First-principles data

| Formula | Symmetry | System | Method | Lowest optical phonon at the zone centre (negative if imaginary) [cm⁻¹] |
|---|---|---|---|---|
| CaNaO2 | P4/mmm | - | SevenNet-0 (machine-learned potential) | 150.8 |
| NiAs-type titanium arsenide | P63/mmc | +0.8% (0001) biaxial strain | PBEsol | 189.7 |
| ZnHgTe2 | P3m1 | +1.5% [0001] uniaxial strain, lateral dimensions fixed | PET-OMat-S (machine-learned potential) | 29.60 |
| LiH | Fm-3m | -3% uniaxial strain along [110] | PBE+D3(BJ) | 645.5 |
| Lu2MgO4 | I4/mmm | - | SevenNet-0 (machine-learned potential) | -174.1 |
| MoTaS4 | P-6m2 | - | rev-vdW-DF2 | 23.70 |
| TaWMoN3 | R3 | - | r2SCAN | 151.2 |
| SiGe5Sb8 | Pm | - | PET-MAD-S 1.6 (machine-learned potential) | -38.22 |